Formula & Symmetry & Method & Electron-phonon resistivity at 300 K [μΩ·cm] \\
\hline
V₂TaC₂ & R-3m & DFT (PBEsol) & 16.8 \\
TiWNi2Zn2 & P-3m1 & DFT (r2SCAN) & 29.5 \\